## amorphous InGaZnO₄ (a-InGaZnO₄), O atom (bonded to 3 Ga; 3.01 Å from the defect) at interstitial H (charge -1; as H on metal; nearest metals Zn at 1.6 Å, In at 1.9 Å, Zn at 2.6 Å, Ga at 3.0 Å and In at 3.3 Å)
LAK on r²SCAN geometries results
remark: such values missed their lab check; a learned potential made the glass; usually not the lowest form at this charge
electric quadrupole coupling constant C_Q of the O-17 nucleus: 4.83 MHz

## amorphous Al₂O₃ with 7.2 OH per 100 Å² of surface, reaction AlMe3 → AlMe2* + Me* (AlMe3 = trimethylaluminium) at a full inhibitor layer of (dimethylamino)trimethylsilane (bound by SiMe3(NMe2) + H* → SiC3H9* + C2H7N; 2.7 per nm²), 1.11 nm² supercell, gas pressure 10 Pa
transition-state theory on ωB97M-V//r²SCAN+rVV10 results
remark: not checked against measurements; a higher saddle may lie on the way; no saddle was found; one patch of a glass that a learned potential made; the product can fall back, so it assumes a further step that takes 1 s; the products lie above the transition state; the slab has a lower form; with estimated vibrations
log10 of the net rate per site in s⁻¹ at 150 °C, ignoring competing reactions: -15.7
log10 of the net rate per site in s⁻¹ at 250 °C, ignoring competing reactions: -15.7
log10 of the net rate per site in s⁻¹ at 350 °C, ignoring competing reactions: -15.7

## nitrogen substituting for oxygen in amorphous indium gallium zinc oxide (In:Ga:Zn = 3:2:1), at the oxygen site bound to gallium at 1.86 and 1.95 Å and to indium at 2.15 Å before defect formation
HSE06 (relaxed in HSE06) results
remark: a learned potential made the glass; not checked against measurements, and a related check on crystals missed; one site in one model
O vacancy filling energy relative to ½N₂ (q = 0 empty, q = -1 filled, EF at the CBM, negative if exothermic): -0.26 eV
O vacancy filling energy relative to ½N₂ (q = +2 empty, q = -1 filled, EF at the CBM, negative if exothermic): 0.27 eV

## aqueous cleavage of the Si-C bond of Si(OH)3-CH=CH2 (a cluster model of a low-k film, as made or after a plasma) by acid hydrolysis with H3O⁺, 1 M etchant, +3 explicit H2O, direct reaction, no adduct formed
DLPNO-CCSD(T)/CBS//B3LYP-D4 plus ωB97M-V/SMD solvation results
remark: this method missed its lab check; the change with temperature is unreliable; probably too high, as the hydronium must stay beside the bond
log10 of the Eyring rate constant per bond (s⁻¹) at 80 °C and 1 M etchant: -10.8
log10 of the Eyring rate constant per bond (s⁻¹) at 160 °C and 1 M etchant: -8.3

## bare rutile TiO2(110), ordered monolayer of the thiol C8H18S (R-SH → RS* + H*, R = octyl, H* on a surface anion), 2.61 molecules per nm², 1 per cell
BEEF-vdW on rev-vdW-DF2 geometries results
remark: this kind of calculation missed its lab check; sensitive to the slab's thickness; such changes were mostly too negative
ΔΦ (vacuum level shift, no band bending): -0.67 eV

## amorphous HfO₂ film on a monolayer of MoS₂, Hf atom (bonded to 6 O at 1.98 to 2.28 Å; 2.7 Å from the defect's centre; 2.3 Å into the amorphous HfO2 from the interface) at interstitial H (charge +1; 0.2 Å into the amorphous HfO2 from the interface) in a stack
HSE06 ΔSCF on HSE06+D3(BJ) geometries results
remark: atoms' shifts narrowly missed their lab check; one small model of the interface; the frozen core made Hf's shifts 21% too large in test molecules
Hf 4f binding energy shift with respect to the same atom without the defect: 0.64 eV

## CdTe, vanadium-on-Cd substitution
r²SCAN+rVV10 with HSE06 band edges results
remark: spin-orbit coupling matters here, and is left out; less sure for a partly filled d or f shell; this method missed its lab check
(0/1+) donor level above the valence band: 0.88 eV
(0/1+) donor level below the conduction band: 0.69 eV

## methyl-functionalized amorphous SiO₂ (model of SiOCH) with 2.8 Si-CH₃/nm² and 1.4 OH/nm², MoO2Cl2 adsorbed on a full inhibitor layer of butylphosphonic acid (bound by BuPO3H2 + OH* → PC4H10O3* + H2O; 0.7 per nm²), 1.45 nm² supercell, gas pressure 10 Pa
transition-state theory on r²SCAN+rVV10 results
remark: not checked against measurements; one patch of a glass that a learned potential made; the slab may have a lower form; with estimated vibrations
log10(θ) at adsorption-desorption equilibrium for the intact molecule, 400 °C, reactions ignored: -7.4

## MgO in Fm-3m, no. 225, primary O recoil, 6-fold coordinated by Mg, 184 atoms in the cell, 0 K, knock-on direction ≈3° from [100] and 3° from an outward bond vector, Mg atom 2.1 Å ahead and 0.1 Å off that line, one run with recoil energy 106 eV
r²SCAN molecular dynamics results
potential energy relative to the perfect crystal at 2.52 fs: 14.59 eV
potential energy relative to the perfect crystal at 3.83 fs: 53.36 eV
potential energy relative to the perfect crystal at 5.47 fs: 54.60 eV
potential energy relative to the perfect crystal at 8.35 fs: 26.28 eV
potential energy relative to the perfect crystal at 12.19 fs: 27.43 eV
potential energy relative to the perfect crystal at 18.81 fs: 31.94 eV

## AlAs, Au interstitial (Auᵢ), at the chemical-potential limit giving the lowest formation energy, Δμ(Au) = 0 eV (elemental reference)
r²SCAN with HSE06 band edges results
remark: a lower state may be missing; the defect may not keep this charge in a larger cell; not checked against measurements
formation energy (charge +2, Fermi level at VBM): 1.52 eV

## nitrogen substituting for oxygen in amorphous indium gallium zinc oxide (In:Ga:Zn = 5:1:6), mean across sites
HSE06 (relaxed in HSE06) results
remark: a learned potential made the glass; not checked against measurements, and a related check on crystals missed
O vacancy filling energy relative to ½N₂ (q = 0 empty, q = -1 filled, EF at the CBM, negative if exothermic): 1.23 eV
O vacancy filling energy relative to ½N₂ (q = +2 empty, q = -1 filled, EF at the CBM, negative if exothermic): 1.31 eV

## gas-phase dissociative electron attachment e⁻ + Ir(MeCp)(C4H6) → Ir(C4H6) + MeCp⁻, ligand: butadiene
PBE0-D3(BJ)//ωB97X-D3(BJ) results
remark: not checked against measurements
thermochemical reaction threshold ΔE(0 K): 3.88 eV

## bare Pt(111), surface Pt atom (bonded to 9 Pt, and to C of the adsorbate; 0.1 Å above the adsorbate-free surface's top heavy atom) beside the adsorbed product of the step RuCp2 → C10H9Ru* + H* (RuCp2 dissociates at a C-H bond of a ring), coverage 0.94 per nm²
r²SCAN+rVV10 results
remark: the program warned about the relaxation's electronic state; the product may have lower forms
length of the shortest platinum–platinum bond: 2.77 Å
Pt-Pt bond length (max): 2.88 Å
bond length between surface Pt and adsorbate C: 1.95 Å

## intact O₂ molecule in the interstitial space of amorphous In–Ga–Zn oxide (In/Ga/Zn = 4/1/1), site by a void, relaxed structure for q = 0: triplet O₂, r(O–In) = 2.59 Å at one end, no O–metal bond at the other
DD-PBE0 results
remark: a learned potential made the glass; not checked against measurements, and a related check on crystals missed; one site in one model
effective two-electron correlation energy (U_eff): 0.64 eV

## SnNi₃ in Pmmn, no. 59, with lattice parameters ordered a < b
HSE06 results
remark: not checked against measurements; this method has a lower state, which isn't used
(ρ₀λ)_a, constant mean free path: 8.63 ×10⁻¹⁶ Ω m²
ρ₀λ product along b (constant mean free path approximation): 12.7 ×10⁻¹⁶ Ω m²
resistivity–mean free path product for transport along c, constant-λ approximation: 9.33 ×10⁻¹⁶ Ω m²
direction-averaged ρ₀λ product (constant mean free path approximation): 9.95 ×10⁻¹⁶ Ω m²

## bare cubic TaN(100), distorted, reaction HfI4 → HfI3* + I*, 1.54 nm² supercell, gas pressure 10 Pa
transition-state theory on rev-vdW-DF2//r²SCAN+rVV10 results
remark: this method missed its lab check on sticking probabilities; a structure isn't fully relaxed; its electronic state is in doubt; the ideal slab's distortion is peculiar to this cell; the product can fall back, so it assumes a further step that takes 1 s; the product is barely a minimum
log10 of the net rate per site in s⁻¹ at 150 °C, ignoring competing reactions: -7.4
log10 of the net rate per site in s⁻¹ at 250 °C, ignoring competing reactions: -5.8
log10 of the net rate per site in s⁻¹ at 350 °C, ignoring competing reactions: -4.8
log10 of the net rate per site in s⁻¹ at 450 °C, ignoring competing reactions: -4.0